First-principles data

When SiO2 in C2 is calculated with r2SCAN+rVV10, the total magnetic moment per atom is 0.0 μB per atom. When Cu3 Se4 V1 in Fmm2, orthorhombic is calculated with r²SCAN, the average volume per atom is 21 Å^3/atom. We ran the study of doping limits (r2SCAN+rVV10, against HSE06's band edges) on Sn2TeSe in R3m and found that its E_pin(p-type) − E_VBM is -0.78 eV and its n-type doping limit below the conduction band minimum is 0.20 eV. We ran r²SCAN on Ga6 K1 Pt1 in P4/nmm, tetragonal and found that its enthalpy of formation is -0.4 eV per atom.